GdVO4 (I41/amd), (100) surface, 10.8 Å film
functional: r2SCAN
surface energy: 0.6 J/m2

DyRuAsO (P4/nmm, no. 129), (100) surface plane, film 4.0 angstroms in thickness
functional: PET-OMat-S (machine-learned potential)
surface energy: 1.3 J/m2

FeB4 (Pnnm, no. 58), (010) surface plane, film 7.9 angstroms in thickness
functional: PBEsol
surface energy: 3.9 J/m2

BaAg5Ga2 (Immm, no. 71), (010) surface plane, film 7.5 angstroms in thickness
functional: PET-OMAD-S (machine-learned potential)
surface energy: 0.8 J/m2

Cr2Rh5 (C2/c, no. 15), (001) surface plane, film 6.7 angstroms in thickness
functional: r2SCAN
remark: doubtful
surface energy: 2.1 J/m2

SrAu2Sn2 (P4/nmm, no. 129), (100) surface plane, film 7.0 angstroms in thickness
functional: rMS-RPBEl
remark: doubtful: it includes the strain energy of another functional's geometry
surface energy: 0.7 J/m2

CrPt (P4/mmm, no. 123), (101) surface plane, film 6.5 angstroms in thickness
functional: PBEsol
remark: not the ground state; doubtful
surface energy: 2.2 J/m2

IrCo (P-6m2), (11-20) surface, 4.0 Å film
functional: HSE06
remark: doubtful: it includes the strain energy of another functional's geometry
surface energy: 2.3 J/m2

RbGdO2 (R-3m, no. 166), (11-20) surface plane, film 7.0 angstroms in thickness
functional: CHGNet 0.3.0 (machine-learned potential)
surface energy: 0.6 J/m2

Ba3Pd2Cu2 (C2/m, no. 12), (010) surface plane, film 10.9 angstroms in thickness
functional: r2SCAN
surface energy: 0.7 J/m2

LaAu2In (P63/mmc, no. 194), (11-20) surface plane, film 12.0 angstroms in thickness
functional: MACE-MPA-0 (machine-learned potential)
surface energy: 0.8 J/m2

NiAg2Al5 (R3m, no. 160), (11-20) surface plane, film 7.1 angstroms in thickness
functional: LDA
remark: doubtful: it includes the strain energy of another functional's geometry
surface energy: 1.4 J/m2

Ca3IrSn3 (C2/m, no. 12), (001) surface plane, film 14.3 angstroms in thickness
functional: r2SCAN
surface energy: 0.8 J/m2

GaAl2P2Sb (Cm, no. 8), (010) surface plane, film 10.0 angstroms in thickness
functional: PBEsol
surface energy: 0.7 J/m2

K2NaTiOF5 (I4mm, no. 107), (100) surface plane, film 11.7 angstroms in thickness
functional: AM05
remark: doubtful: it includes the strain energy of another functional's geometry
surface energy: 0.4 J/m2

HfZrC (P3m1, no. 156), (11-20) surface plane, film 6.5 angstroms in thickness
functional: HSE06
remark: doubtful: it includes the strain energy of another functional's geometry
surface energy: 2.5 J/m2